| Compound | Method | Remark | Defect segregation energy, E_seg, from the IrAl bulk to the boundary (negative for attraction) [eV] |
|---|---|---|---|
| diffusion of the Ir vacancy along the Σ5 (310)[001] symmetric tilt grain boundary in CsCl-type IrAl | RPBE | not checked against measurements | 0.66 |